Q: What does HSE03 give for a sheet of LiOH?
A: The calculated width of the largest electronic gap close to E_F is 5.109 eV and the calculated ε(lowest unoccupied) − ε(highest occupied) is 5.109 eV.

Task: estimate the DFT-LDA result for NaLiNb2O6 in R3.
Answer: mean atomic volume 11.0 A^3/atom

Q: What does HSE06@PBE give for SrSiN₂(010) surface in P2₁/c (t_film = 10.9 Å)?
A: The ionization potential is 4.45 eV.

Q: What does DFT-LDA give for a sheet of TiZrPTe2 in R3m (1 layer)?
A: The vacuum work function is 5.24 eV.

As measured, bulk HfO2 (phase not stated) has a smallest direct gap of 5.9 eV.
Task: estimate the GGA-PBEsol result for tetragonal hafnium oxide(100) surface (t_film = 7.1 Å).
Answer: calculated smallest direct gap 3.827 eV

Task: estimate the GGA-PBEsol result for In₂GaNAs₂(100) surface in Imm2 (t_film = 7.7 Å).
Answer: ionization potential 4.96 eV

Task: estimate the LAK result for Sn₂SeTe(112̄0) surface in R3̄m (t_film = 8.7 Å).
Answer: electron affinity 3.65 eV

Task: estimate the r2SCAN+SOC result for a neutral Ta-on-Ge antisite (Ta_Ge) in TaTi₃Si₃Ge in Pmm2 (32 atoms per supercell).
Answer: electronic density of states near the Fermi level (within about 0.4 eV) 0.595 states/eV per atom

Task: estimate the GGA-PBEsol result for Zr₂Co₂In in P4/mbm.
Answer: mean atomic volume 16.4 A^3/atom

Task: estimate the GGA-PBE result for P on the C site (P_C) in LaB₅C in P4mm (1 out of 4).
Answer: electronic density of states near the Fermi level (within about 0.4 eV) 0.266 states/eV per atom

Q: What does GGA-PBE give for a thin (001)-oriented layer of MnB (manganese monoboride) (thickness ~8 Å, Cr replacing the outermost Mn atoms)?
A: The average nearest-neighbor distance ⟨d_NN⟩ is 1.935 Å, the thickness excluding van der Waals radii is 6.980 Å and the d_NN between a substituted site and the rest of the film is 2.103 Å.

Q: What does SevenNet-0 (machine-learned potential) give for Sc₂OSSe in P6₃mc?
A: The modulus of rigidity (Hill average) is 33.98 GPa, the Young's modulus (Voigt–Reuss–Hill average) is 90.58 GPa, the elastic constant C11 is 147.7 GPa, the elastic constant C12 is 83.80 GPa, the elastic constant C13 is 52.01 GPa and the elastic constant C33 is 146.5 GPa.